First-principles data

Task: estimate the PBEsol result for Ba₂Ag₂HfS₅ (C2/m).
Answer: bulk modulus B_0 67 GPa

Q: What does HSE06 give for HfNbCrN3 (C2/m) (remark: not the ground state)?
A: The density of states within about 0.4 eV of the Fermi energy is 0.231 states/eV per atom, the electron spin polarization in an energy window around E_F is 12.75 % and the largest local magnetic moment (spin contribution) is 3.095 μB.

Task: estimate the LDA result for Co₃GeO₄ (I4̄2m).
Answer: density of states within about 0.2 eV of the Fermi energy 0.753 states/eV per atom, electron spin polarization in an energy window around E_F -93.84 % and largest local magnetic moment (spin contribution) 2.164 μB

Task: estimate the HSE06 result for CdMnOS (Pmmn) (spins up-down-up-down).
Answer: net spin moment 0.0 Bohr magnetons per atom

Q: What does PBEsol give for TaNb4 (C2/m)?
A: The volume per atom is 18 A^3/atom.

Q: What does HSE06+D3(BJ) give for Pt₅PdS₁₂ (C2/m) (-0.8% uniaxial strain along [100])?
A: The calculated energy gap is 1.3 eV.

Task: estimate the PBEsol result for V₄Fe₅Al (P4/mmm).
Answer: density of states within about 0.2 eV of the Fermi energy 1.029 states/eV per atom, electron spin polarization in an energy window around E_F 60.07 % and largest local magnetic moment (spin contribution) 0.943 μB

When unstrained Ni3Si (Pm-3m) is measured, the band gap is 0 eV (metallic, no gap).
Q: What does SCAN give for beta1-Ni₃Si (+2.4% shear strain between [110] and [001])?
A: The calculated energy gap is 0.0 eV.

Q: What does PBEsol+U+SOC give for CePdAs₂ (P4/nmm)?
A: The calculated energy gap is 0.0 eV.

In the lab, unstrained Cr3Ge (A15, Pm-3n) shows a = 4.645 Å. In the lab, unstrained Cr3Ge (cubic, Pm-3n) shows a density of 7.28 g/cm³.
Task: estimate the r2SCAN result for A15 Cr₃Ge (-1.5% biaxial strain in the (111) plane).
Answer: a-axis lattice constant 4.512 Å, crystal density 8.272 g/cm³, mean nearest-neighbour (NN) spacing 2.319 Å, shortest Ge nearest-neighbour distance 2.507 Å, maximum distance from Ge to its first-shell neighbors 2.537 Å and ε_zz (z normal to the (111) plane) 1.159 %

Task: estimate the EAM (force field) result for FeCoNi₂ (Pmm2).
Answer: volume per atom 11 A^3/atom

Q: What does r2SCAN give for TaMoIrRh (Pmmm) (on the lattice of WMoIrRh) (remark: doubtful)?
A: The avg. Fermi velocity v_F is 5.924 10⁵ m/s.

Task: estimate the PBEsol result for Fe₆CN₂ (P3̄1m) (at 10 GPa).
Answer: density of states within about 0.2 eV of the Fermi energy 1.050 states/eV per atom, electron spin polarization in an energy window around E_F -46.54 %, largest local magnetic moment (spin contribution) 1.313 μB, magnetocrystalline anisotropy energy (positive for an easy axis) -0.054 meV/atom, volumetric magnetocrystalline anisotropy K_mc (positive for easy axis, negative for easy plane) -0.983 MJ/m³ and orbital contribution to the magnetic moment of the most magnetic element 0.014 μB

Task: estimate the WC result for TiIrNi₂Ge₂ (P4mm) (remark: doubtful: it includes the strain energy of another functional's geometry).
Answer: enthalpy of formation -0.4 eV per atom

Q: What does PBEsol give for KRuF₆ (R3̄)?
A: The min. optical phonon freq. at Γ (imag. as negative) is 57.58 cm-1, the energy at which optical absorption first reaches 10 per micrometre is 3.343 eV, the reflectivity at 589 nm is 8.446 %, the index of refraction at 589 nm is 1.819 and the extinction coefficient k at 589 nm is 0.000.

Task: estimate the PBEsol result for Na2Se (Pn-3m) (on the lattice of Ag2Se).
Answer: calculated E_g (direct) 1.542 eV

Task: estimate the PBEsol result for Ba₄Sn₂Sb₅ (P2/m) (on the lattice of Ba4Sn2Bi5).
Answer: density of states within about 0.4 eV of the Fermi energy 0.475 states/eV per atom

Task: estimate the PET-MAD-S 1.6 (machine-learned potential) result for Ti₂SnPtS₈ (P2/m) (remark: doubtful: it includes the strain energy of another functional's geometry).
Answer: enthalpy of formation -1.0 eV per atom

Task: estimate the PBEsol result for Mg₂Zn₃Te₂O₃ (P1).
Answer: electron band mass 0.13 mₑ

Q: What does HSE06 give for ZnTiF₆ (Fm3̄m) (at 16 GPa)?
A: The a-axis lattice constant is 7.474 Å, the crystal density is 3.616 g/cm³, the mean nearest-neighbour (NN) spacing is 1.830 Å, the shortest Zn nearest-neighbour distance is 1.920 Å, the maximum distance from Zn to its first-shell neighbors is 1.920 Å and the (V − V_0)/V_0 is -11.90 %.

Q: What does SevenNet-l3i5 (machine-learned potential) give for NbCoAl (P-62m) (remark: doubtful: it relaxed to a cell whose proportions differ from the given one's by over 8%)?
A: The min. optical phonon freq. at Γ (imag. as negative) is 86.65 cm-1.

In experiments on Mg2Si (cubic, Fm-3m) at ambient pressure, the density is 1.94 g/cm³ (298 K).
Task: estimate the r2SCAN result for Mg₂Si (Pnma) (at 4 GPa).
Answer: a-axis lattice constant 6.830 Å, lattice parameter b 4.104 Å, lattice constant c 7.850 Å, crystal density 2.315 g/cm³, mean nearest-neighbour (NN) spacing 2.638 Å and shortest Si nearest-neighbour distance 2.582 Å

Q: What does MACE-MPA-0 (machine-learned potential) give for TaNbRuCo₃ (R3m)?
A: The volume per atom is 13 A^3/atom.

Q: What does LDA give for Mg₄Sn₃ (Immm) (at 0.5 GPa)?
A: The density of states within about 0.2 eV of the Fermi energy is 0.371 states/eV per atom.